{"compound": "bare Rh(111)", "system": "ordered monolayer of the alcohol C18H38O (R-OH → RO* + ½ H2, R = octadecyl)", "method": "optB88-vdW on rev-vdW-DF2 geometries", "remark": "this kind of calculation missed its lab check", "surface density that minimises the energy per adsorbed molecule (4.02, 4.6 and 5.36 compared) [molecules/nm²]": 4.02}
{"compound": "bare NiAl(110)", "system": "ordered monolayer of the carboxylic acid C13H10O2 (R-COOH → RCOO* + ½ H2, R = biphenyl-4-yl)", "method": "optB88-vdW on rev-vdW-DF2 geometries", "remark": "this kind of calculation missed its lab check", "molecular surface concentration (3.46 or 4.33, whichever has the lower energy per molecule) [molecules/nm²]": 4.33}